DFT results

Within LAK, K2TeO4 (potassium tellurate(VI)) (space group I4/mmm, No. 139) is found to have a direction-averaged hole mass mh (harmonic mean) of 2.203 m₀.